First-principles data

Task: estimate the PBEsol on HSE06 geometries result for aluminum-site manganese in alpha-aluminium oxide (charge 0, spin 2, about C1 symmetry, nucleus: O with 3 Al at 1.83 to 1.95 Å and 1 Mn at 1.97 Å, 1.97 Å from the atom with the most spin).
Answer: a_iso(¹⁷O) -10.3 MHz, ¹⁷O dipolar hyperfine coupling T (A∥ = a_iso + 2T) -1.34 MHz, ¹⁷O quadrupolar coupling constant C_Q 2.08 MHz and Voronoi spin population of the atom 0.093 electrons

Task: estimate the RPBE//rev-vdW-DF2 result for Ir(CH₂CHCH₂) on Si-terminated IrSi(011) (cell axes b < a < c) pre-covered with 2.5 Cl/nm² (surface cell area 1.57 nm²) (remark: the same calculation in rev-vdW-DF2 missed its lab check on clean surfaces).
Answer: formation energy with Ir(s), CH₄(g) and H₂(g) as reference states 3.01 eV and adsorption energy penalty vs. the clean surface (positive = weaker binding) -0.09 eV

Task: estimate the PBE0-D3(BJ)//ωB97X-D3(BJ) result for the homogeneous gas reaction Si(CH₃)₄ + CH₃ → Si(CH₂)(CH₃)₃ + CH₄ (abstraction route).
Answer: ΔH_rxn at 298 K -14.7 kJ mol⁻¹

Task: estimate the hybrid DFT (HSE06) result for aluminum-site manganese in ordered In₀.₅Al₀.₅P (P-4m2).
Answer: nearest-neighbour Mn–P distance, charge state 0 2.42 Å, magnitude of the Mn displacement from its lattice site for defect charge 0 0.01 Å, nearest-neighbour Mn–P distance, charge state -1 2.46 Å and magnitude of the Mn displacement from its lattice site for defect charge -1 0.00 Å

Q: What does ωB97M-V//ωB97X-D3(BJ) give for gaseous Co(acac)(C2H4)⁺ (cation of: (acetylacetonato)(ethylene)cobalt)?
A: The ground state multiplicity M is 4.

Task: estimate the r2SCAN ΔSCF on r2SCAN+rVV10 geometries result for a C atom (bonded to H, O and 2 C) of intact adsorbed AlMe2(OiPr) on (111) surface of TiN with a full NH overlayer where the next nitrogen layer would lie (at a coverage of 1.08/nm²) (remark: its lab check passed, but had no case like this; an idealized termination; the hole is probably overscreened in this small cell).
Answer: C 1s BE (vs. E_F, one-point calibration to experiment) 287.18 eV

Q: What does HSE06 on r2SCAN geometries give for an O atom (bonded to 3 Ga; 2.79 Å from the defect) at an O vacancy holding one H (charge +1; as H on metal; the missing O was bonded to 3 Ga; nearest metals Ga at 1.6 Å, Ga at 1.9 Å, Ga at 2.3 Å, Ga at 3.2 Å and Ga at 3.6 Å) in amorphous Ga-Zn oxide (Ga:Zn = 5:1) (remark: such values missed their lab check; a learned potential made the glass; includes a lasting rearrangement of the glass)?
A: The ¹⁷O quadrupole coupling constant (C_Q) is 6.00 MHz.

Q: What does harmonic transition-state theory on r2SCAN+rVV10//rev-vdW-DF2 give for the reaction SiHCl3* → SiCl3* + H* on Si-terminated tetragonal MoSi2(112) precovered with 2.4 (CH3)3CN per nm² (1.65 nm² cell) (remark: the same calculation in rev-vdW-DF2 missed its lab check on clean surfaces' barriers; the barrier may be too low, as DFT didn't follow the whole path; may be too fast, as any rise to the separated fragments isn't counted)?
A: The decadic logarithm of the forward rate coefficient in s⁻¹ at 200 °C is 6.4, the decadic logarithm of the forward rate coefficient in s⁻¹ at 300 °C is 7.5, the decadic logarithm of the forward rate coefficient in s⁻¹ at 400 °C is 8.4 and the log10(reaction probability per collision from the gas) at 300 °C, site blocking by the layer ignored is -5.6.